Calculated properties

With r2SCAN, we obtain for an extra Ru atom in fluorosilicate glass (SiOF) with 7% F (charge +2, Fermi level at mid-gap, mean over cells' lowest sites) (remark: not checked against measurements; the glass is a bond-switching model) a formation energy in the Ru-rich limit (bulk Ru reference) of 6.61 eV and an E_sol (ref. free Ru atom) of 0.34 eV.
Calculations on one Ar atom in fluorosilicate glass (SiOF) with 7% F (modelled as Si36F8O68) (at one cell's lowest site, centred 3.44 Å from the nearest atom of the undisturbed glass, closest contact Ar to O 3.45 Å) with rev-vdW-DF2 on r2SCAN+rVV10 geometries (remark: not checked against measurements; the glass is a bond-switching model) yield a binding energy of the dissolved species in the host (free gas as zero, negative if bound) of -0.23 eV.
Calculations on a single interstitial Ru atom in a-In2O3 (charge -1, Fermi level at mid-gap, mean over cells' lowest sites) with HSE06 on r2SCAN geometries (remark: not checked against measurements; a learned potential made the glass; charge or spin leaves the guest in some cells; an electronic state is unsure) yield an E_sol (ref. free Ru atom) of -2.10 eV.
With RPBE on rescaled r2SCAN geometries, we obtain for a H interstitial defect in HfN (hafnium nitride) (Fm-3m, #225) (most stable site, H next to 4 Hf and 4 N, H taken from H2 gas) (remark: not checked against measurements) a solution energy E_sol excluding zero-point energy of 1.54 eV and a solution energy E_sol with r²SCAN ZPE of 1.68 eV.
Calculations on the V_Al–Ar complex in RuAl (ruthenium aluminide) (Pm-3m, #221) (Ar next to 7 Al and 7 Ru, one Ru atom moved from its own site to a site of Al, including the vacancy's formation, Ar taken from Ar gas, removed Al referred to the pure element) with r2SCAN+rVV10 on rescaled r2SCAN geometries (remark: not checked against measurements) yield a solution energy E_sol excluding zero-point energy of 9.60 eV and a solution energy E_sol with r²SCAN ZPE of 9.63 eV.
With r2SCAN, we obtain for an extra Al atom in hydrogenated amorphous silicon carbonitride (SiCN:H) with 39% H (charge +2, Fermi level at mid-gap, mean over cells' lowest sites) (remark: not checked against measurements; the glass is a bond-switching model; charge or spin leaves the guest in some cells; the glass settled further in some cells) a formation energy in the Al-rich limit (bulk Al reference) of 2.88 eV and an E_sol (ref. free Al atom) of -0.71 eV.
With rev-vdW-DF2 on r2SCAN+rVV10 geometries, we obtain for one HCl molecule in amorphous silicon oxycarbide with 9% C and no H (modelled as Si42C10O64) (at one cell's lowest site, centred 3.26 Å from the nearest atom of the undisturbed glass, closest contact H to O 2.03 Å) (remark: not checked against measurements; the glass is a bond-switching model; for the intact gas, which may also react with the glass) a binding energy of the dissolved species in the host (free gas as zero, negative if bound) of -0.48 eV.
Calculations on one HF molecule in SiO2 (amorphous, densified) (at one cell's lowest site, centred 2.53 Å from the nearest atom of the undisturbed glass, closest contact H to O 1.63 Å) with rev-vdW-DF2 on r2SCAN+rVV10 geometries (remark: not checked against measurements; the glass is a bond-switching model) yield a binding energy of the dissolved species in the host (free gas as zero, negative if bound) of -0.32 eV.
Calculations on Ta on Ti's site in TiN (Fm-3m) with r2SCAN (remark: not checked against measurements) yield an E_sol(Ta), μ_Ta = E_bulk(Ta), μ_Ti = E_bulk(Ti) of 1.70 eV.
Calculations on a W substitutional on Ta in TaC (tantalum carbide) (Fm-3m, #225) with optB86b-vdW on r2SCAN geometries (remark: not checked against measurements) yield an E_sol(W), μ_W = E_bulk(W), μ_Ta = E_bulk(Ta) of 1.76 eV.
Calculations on a single interstitial Mo atom in a-W4N (relaxed from the largest voids, mean over sites) with RPBE on r2SCAN geometries (remark: not checked against measurements; a learned potential made the glass) yield a formation energy in the Mo-rich limit (bulk Mo reference) of 0.85 eV.
With DD-PBE0 on r2SCAN geometries, we obtain for an extra Cu atom in hydrogenated amorphous silicon nitride (SiN:H) with 20% H (charge -1, Fermi level at mid-gap, mean over cells' lowest sites) (remark: not checked against measurements; the glass is a bond-switching model; the guest binds to a flaw of the glass in some cells) an E_sol (ref. free Cu atom) of -1.24 eV.